Computed values

vdW-DF-cx predicts that the point defect W(Zr) in HfZrVN3 (P3m1) (1 of 4 replaced) (remark: doubtful: it includes the strain energy of another functional's geometry) has an energy of substitution of 3.3 eV.

PBE+D3(BJ) predicts that the point defect P(Se) (site 3 of 4) in ordered W0.75Mo0.25Se2 (Pmm2) (1 of 16 replaced) has an energy of substitution of 1.1 eV.

DFT-LDA predicts that the point defect Si(Al) in ordered In0.5Al0.5P (P3m1) (1 of 9 replaced) (remark: doubtful: it includes the strain energy of another functional's geometry) has an energy of substitution of 1.8 eV.

r2SCAN meta-GGA gives the point defect Ge(Si) (5-fold site) in SrAuSi3 (I4mm) (1 of 15 replaced) an energy of substitution of 0.0 eV.

DFT-LDA predicts that Zn substituting for Ga in AlScGaN3 (I4mm) (1 in 5) (remark: doubtful: it includes the strain energy of another functional's geometry) has an energy of substitution of 1.4 eV.

GGA-PBE gives the point defect Si(Al) (site 2 of 4) in GaAl2N3 (Cm) (1 of 8 replaced) an energy of substitution of 2.8 eV.

r2SCAN meta-GGA gives the point defect Al(In) in L21 LuAu2In (1 of 8 replaced) an energy of substitution of -0.2 eV.

GGA-PBE predicts that the point defect Nb(Ti) (3-fold site) in Ti3W3Al2C4 (P-3m1) (1 of 12 replaced) has an energy of substitution of 0.9 eV.

GGA-PBEsol gives the point defect Zr(Sc) in wolframite-type scandium orthotantalate (1 of 4 replaced) (remark: doubtful: it includes the strain energy of another functional's geometry) an energy of substitution of 1.9 eV.

MACE-MPA-0+D3(BJ) (machine-learned potential) gives the point defect As(Te) (site 1 of 4) in BiSbSeTe2 (Cm) (1 of 12 replaced) an energy of substitution of 0.5 eV.

MACE-MPA-0 (machine-learned potential) gives the point defect In(V) in WVS2Te2 (P-6m2) (1 of 4 replaced) (remark: doubtful: it includes the strain energy of another functional's geometry) an energy of substitution of 2.1 eV.

MACE-MPA-0 (machine-learned potential) gives the point defect Au(Zn) in Cd3ZnS2Te2 (Cmm2) (1 of 4 replaced) an energy of substitution of 1.4 eV.